r²SCAN+rVV10 run on rhombohedral Cs₄BeBi₂ in R3̄m, no. 166 finished: average Cs Bader charge = 0.69 e, average Be Bader charge = 1.26 e, average Bi Bader charge = -2.00 e
r2SCAN meta-GGA run on orthorhombic Ce₃YN₄ in Cmmm, no. 65 finished: average Ce Bader charge = 1.77 e, average Y Bader charge = 1.91 e, average N Bader charge = -1.81 e
r²SCAN+U run on rhombohedral Na₆CoCl₈ in R3̄m, no. 166 finished: average Na Bader charge = 0.88 e, average Co Bader charge = 1.28 e, average Cl Bader charge = -0.82 e
r²SCAN+rVV10 run on monoclinic C₆H₁₃NO₄ in P2/c, no. 13 finished: average C Bader charge = 0.67 e, average H Bader charge = 0.16 e, average O Bader charge = -1.25 e, average N Bader charge = -1.12 e
r2SCAN meta-GGA run on Ca4AuZn3 in Pmm2 finished: average Ca Bader charge = 1.33 e, average Au Bader charge = -1.77 e, average Zn Bader charge = -1.18 e
r2SCAN meta-GGA run on trigonal CaAgAu₂Ga₂ in P3̄m1, no. 164 finished: average Ca Bader charge = 1.46 e, average Ag Bader charge = 0.02 e, average Au Bader charge = -1.06 e, average Ga Bader charge = 0.32 e
r²SCAN+rVV10 run on C6H16Ag2Cl4N2 in P21/c finished: average Ag Bader charge = 0.54 e, average C Bader charge = 0.17 e, average N Bader charge = -1.11 e, average H Bader charge = 0.17 e, average Cl Bader charge = -0.67 e
r2SCAN meta-GGA run on orthorhombic CaIn₅ in Cmmm, no. 65 finished: average Ca Bader charge = 1.32 e, average In Bader charge = -0.26 e
r²SCAN+rVV10 run on monoclinic C₁₄H₁₀FNO₂ in P2₁, no. 4 finished: average C Bader charge = 0.19 e, average H Bader charge = 0.07 e, average O Bader charge = -0.96 e, average N Bader charge = -0.77 e, average F Bader charge = -0.70 e
r²SCAN+rVV10 run on LaY2As3 in Immm finished: average La Bader charge = 1.65 e, average Y Bader charge = 1.83 e, average As Bader charge = -1.77 e
r2SCAN meta-GGA run on rhombohedral Sc₂MgPd₄Sn in R3̄m, no. 166 finished: average Sc Bader charge = 1.63 e, average Mg Bader charge = 1.57 e, average Pd Bader charge = -1.24 e, average Sn Bader charge = 0.14 e
r²SCAN+rVV10 run on orthorhombic BaZnS₂ in Pnma, no. 62 finished: average Ba Bader charge = 1.48 e, average Zn Bader charge = 0.92 e, average S Bader charge = -1.20 e